Simulation summary

1. O<sub>2</sub> adsorbate on a clean IrO<sub>2</sub>(110) substrate, 0.83 intact molecules per nm²: rev-vdW-DF2 (remark: the thin slab distorts) shortest bond length between an O atom of the adsorbate and an Ir atom of the surface 1.99 Å